With LDA, we obtain for the antipolar Pbca polymorph of Hf0.5Zr0.5O2 co-substituted with aluminum (12.5% of metal sites) and germanium (6.25% of metal sites) and compensated by oxygen vacancies (3.12% of oxygen sites) (stress-free, one quasi-random Hf13Zr13Al4Ge2O62 cell) (remark: not checked against measurements; the polar phase is strongly distorted) an E − E_Pca2_1 of -11.1 meV per formula unit.
With HSE06 on r2SCAN+rVV10 geometries, we obtain for Y,Gd-codoped t-HfO2 (P42/nmc) with 3.12% Y and 3.12% Gd on the cation sublattice and 1.56% of O sites vacant for charge compensation (stress-free, one quasi-random Hf30YGdO63 cell) (remark: the same calculation in r2SCAN+rVV10 missed its lab check) an E − E_Pca2_1 of 39.2 meV per formula unit.
With HSE06 on r2SCAN+rVV10 geometries, we obtain for Sn-substituted ZrO2 in the antipolar orthorhombic Pbca structure (6.25% of cation sites) with uncompensated vacancies on 1.56% of the O sublattice (stress-free, one quasi-random Zr30Sn2O63 cell) (remark: not checked against measurements) an E − E_Pca2_1 of 0.2 meV per formula unit.
Calculations on (Gd, Nb)-codoped t-Hf0.5Zr0.5O2 (P42/nmc) with dopants on 12.5% and 12.5% of cation sites, respectively (stress-free, one quasi-random Hf12Zr12Gd4Nb4O64 cell) with r2SCAN (remark: the same calculation in r2SCAN+rVV10 missed its lab check) yield an E − E_Pca2_1 of -15.7 meV per formula unit.
With PBEsol, we obtain for Lu-doped antipolar orthorhombic Pbca HfO2 with 6.25% Lu on the cation sites and 1.56% charge-compensating O vacancies on the O sites (stress-free, one quasi-random Hf30Lu2O63 cell) (remark: not checked against measurements) an E − E_Pca2_1 of -12.6 meV per formula unit.
Calculations on Hf0.5Zr0.5O2 in the antipolar Pbca structure, dual-substituted on the cation sublattice with 6.25% In and 6.25% Ta (stress-free, one quasi-random Hf14Zr14In2Ta2O64 cell) with r2SCAN (remark: not checked against measurements) yield an E − E_Pca2_1 of -10.8 meV per formula unit.
Calculations on tetragonal (P42/nmc) Hf0.5Zr0.5O2 with Mn on 3.12% of the cation sites and compensating vacancies on 1.56% of the O sites (stress-free, one quasi-random Zr16Hf15MnO63 cell) with LDA (remark: the same calculation in r2SCAN+rVV10 missed its lab check) yield an E − E_Pca2_1 of 25.7 meV per formula unit.
With HSE06 on r2SCAN+rVV10 geometries, we obtain for monoclinic P21/c Hf0.5Zr0.5O2 with 12.5% cation-site Dy doping and 3.12% of O sites vacant for charge compensation (stress-free, one quasi-random Hf14Zr14Dy4O62 cell) (remark: not checked against measurements) an E − E_Pca2_1 of -38.4 meV per formula unit.
With r2SCAN, we obtain for Mg-doped antipolar orthorhombic Pbca ZrO2 with 3.12% Mg on the cation sites and 1.56% charge-compensating O vacancies on the O sites (stress-free, one quasi-random Zr31MgO63 cell) (remark: not checked against measurements) an E − E_Pca2_1 of -6.9 meV per formula unit.
With PBEsol, we obtain for antipolar orthorhombic (Pbca) ZrO2 with Al on 6.25% of the cation sites, Sc on 6.25% of the cation sites and compensating vacancies on 3.12% of the O sites (stress-free, one quasi-random Zr28Al2Sc2O62 cell) (remark: not checked against measurements; a more distorted form of the stress-free polar phase is lower) an E − E_Pca2_1 of -6.8 meV per formula unit.
With r2SCAN, we obtain for HfO2:Zr (50 cat%) in the monoclinic P21/c phase (stress-free, one quasi-random Hf16Zr16O64 cell) (remark: not checked against measurements) an E − E_Pca2_1 of -55.8 meV per formula unit.
Calculations on monoclinic (P21/c) ZrO2 with Be on 9.38% of the cation sites and compensating vacancies on 4.69% of the O sites (stress-free, one quasi-random Zr29Be3O61 cell) with HSE06 on r2SCAN+rVV10 geometries (remark: not checked against measurements; a more distorted form of the stress-free polar phase is lower) yield an E − E_Pca2_1 of -78.3 meV per formula unit.
With LDA, we obtain for monoclinic (P21/c) ZrO2 with Sc on 3.12% of the cation sites and F on 1.56% of the anion sites (stress-free, one quasi-random Zr31ScO63F cell) (remark: not checked against measurements) an E − E_Pca2_1 of -38.3 meV per formula unit.
With PBEsol, we obtain for tetragonal (P42/nmc) HfO2 with Ni on 3.12% of the cation sites and compensating vacancies on 1.56% of the O sites (stress-free, one quasi-random Hf31NiO63 cell) (remark: the same calculation in r2SCAN+rVV10 missed its lab check; the tetragonal cell is distorted, and is tetragonal only on average) an E − E_Pca2_1 of 55.1 meV per formula unit.
Calculations on monoclinic P21/c HfO2 with 6.25% cation-site Cd doping and 3.12% of O sites vacant for charge compensation (stress-free, one quasi-random Hf30Cd2O62 cell) with r2SCAN+rVV10 (remark: not checked against measurements) yield an E − E_Pca2_1 of -31.7 meV per formula unit.
Calculations on Te:Hf0.5Zr0.5O2 in the non-polar Pbcn phase, 3.12% Te on cation sites (stress-free, one quasi-random Zr16Hf15TeO64 cell) with r2SCAN (remark: not checked against measurements) yield an E − E_Pca2_1 of 50.9 meV per formula unit.
Calculations on (La, Ta)-codoped t-ZrO2 (P42/nmc) with dopants on 6.25% and 6.25% of cation sites, respectively (stress-free, one quasi-random Zr28La2Ta2O64 cell) with r2SCAN+rVV10 (remark: this method missed its lab check) yield an E − E_Pca2_1 of 7.6 meV per formula unit.
With PBEsol, we obtain for Y:HfO2 in the non-polar Pbcn phase, with Y on 6.25% of cation sites and compensating V_O on 1.56% of O sites (stress-free, one quasi-random Hf30Y2O63 cell) (remark: not checked against measurements) an E − E_Pca2_1 of 85.2 meV per formula unit.
With r2SCAN+rVV10, we obtain for monoclinic P21/c Hf0.5Zr0.5O2 with 3.12% cation-site Mg doping and 1.56% of O sites vacant for charge compensation (stress-free, one quasi-random Zr16Hf15MgO63 cell) (remark: not checked against measurements) an E − E_Pca2_1 of -38.1 meV per formula unit.
Calculations on non-polar orthorhombic (Pbcn) HfO2 with Be on 6.25% of the cation sites and compensating vacancies on 3.12% of the O sites (stress-free, one quasi-random Hf30Be2O62 cell) with r2SCAN+rVV10 (remark: not checked against measurements) yield an E − E_Pca2_1 of 65.3 meV per formula unit.
With r2SCAN, we obtain for antipolar orthorhombic (Pbca) Hf0.5Zr0.5O2 with Ge on 6.25% of the cation sites and uncompensated vacancies on 3.12% of the O sites (stress-free, one quasi-random Hf15Zr15Ge2O62 cell) (remark: not checked against measurements) an E − E_Pca2_1 of -3.8 meV per formula unit.
Calculations on monoclinic HfO2, space group P21/c, with In on 12.5% and Nb on 12.5% of cation sites (stress-free, one quasi-random Hf24In4Nb4O64 cell) with r2SCAN (remark: not checked against measurements) yield an E − E_Pca2_1 of -46.2 meV per formula unit.
With HSE06 on r2SCAN+rVV10 geometries, we obtain for Pbcn Hf0.5Zr0.5O2 with Sn on 6.25% of cation sites and uncompensated O vacancies on 1.56% of O sites (stress-free, one quasi-random Hf15Zr15Sn2O63 cell) (remark: not checked against measurements) an E − E_Pca2_1 of 12.0 meV per formula unit.
With r2SCAN+rVV10, we obtain for non-polar orthorhombic (Pbcn) HfO2 with Al on 6.25% of the cation sites and F on 3.12% of the anion sites (stress-free, one quasi-random Hf30Al2O62F2 cell) (remark: not checked against measurements) an E − E_Pca2_1 of 36.3 meV per formula unit.